Computed values

Compound; Symmetry; Case; Functional; Remark; Result
La8SnSb3Te4; R-3m, No. 166; neutral B at an interstitial site, 32 atoms/cell; HSE06; -; density of states within about 0.4 eV of the Fermi level 0.309 states/eV per atom
Nb5Te4; I4/m, No. 87; Ir incorporated on the Nb sublattice (7-fold site), substituted fraction x = 1/15; vdW-DF3-opt2; -; substitution energy 0.96 eV
Fr2CuF5; P4/mmm, No. 123; O incorporated on the F sublattice (5-fold site), 20% O-doped; r2SCAN+D3(BJ); doubtful; "density of states within about 0.4 eV of the Fermi level 0.379 states/eV per atom; spin polarisation near the Fermi level -4.05 %"
Au7AgIn2Sb2; C2/m, No. 12; -; r²SCAN; -; "lattice constant a 5.676 Å; lattice constant b 5.677 Å; lattice constant c 16.84 Å"
Ti5V8; R-3m, No. 166; -; PBEsol; -; density of states within about 0.4 eV of the Fermi level 1.634 states/eV per atom
Co2PtNi4; Imm2, No. 44; (100) facet, film 5.1 angstroms in thickness; PBEsol; -; surface energy 2.62 J/m2
InAl2Sb3; Pm, No. 6; neutral In on the Sb site (site 3 of 6), 48 atoms/cell; HSE06; -; theoretical widest gap near the Fermi level 1.046 eV
Cu2ZnGeS2Se2; Pmn21, No. 31; (010) facet, film 13.2 angstroms in thickness; SevenNet-l3i5 (machine-learned potential); -; surface energy 0.11 J/m2
TaWCo3; Cc, No. 9; -; rev-vdW-DF2; -; density of states within about 0.4 eV of the Fermi level 0.873 states/eV per atom
L12 CrPt3; -; Co incorporated on the Pt sublattice, substituted fraction x = 1/24; PBEsol+DMFT; -; "largest lasting moment of a d shell in the paramagnet 3.437 μB; largest instantaneous moment of a d shell 3.700 μB"
SnZnSSe; P3m1, No. 156; sheet, 3-layer slab; r2SCAN+rVV10; -; theoretical smallest direct gap 1.403 eV
WMoSTe3; P21/m, No. 11; -; TPSS; -; hole mass (harmonic mean over directions) 1.959 m_e